Simulation summary

transition-state theory on r2SCAN+rVV10 (no better than guessing on published processes) predicts that the initial uptake of Mo(C6H6)2 after the inhibitor bis(dimethylamino)dimethylsilane (100 Pa; a layer with a one-molecule gap in each cell wherever it stays) on bare Mo(110) versus amorphous Si3N4 with 4.3 NH2 and 4.3 NH per nm² (precursor at 10 Pa) (remark: this method missed its lab check on sticking probabilities; first steps on ideal surfaces, not a film's selectivity; one patch of a glass that a learned potential made; the limits are for a further step that takes 1 s or no time; the slab has a lower form; this approach missed its lab check on selectivity; uptake on Mo(110) may be too high; uptake on Si3N4 may be too low) has a lower limit of log10 of the uptake rate on Mo(110) over that on Si3N4 (150 °C) of 16.8, a lower limit of log10 of the uptake rate on Mo(110) over that on Si3N4 (250 °C) of 14.5, a lower limit of log10 of the uptake rate on Mo(110) over that on Si3N4 (350 °C) of 13.0, a upper limit of log10 of the uptake rate on Mo(110) over that on Si3N4 (150 °C) of 20.4, a upper limit of log10 of the uptake rate on Mo(110) over that on Si3N4 (250 °C) of 17.4 and a upper limit of log10 of the uptake rate on Mo(110) over that on Si3N4 (350 °C) of 15.2.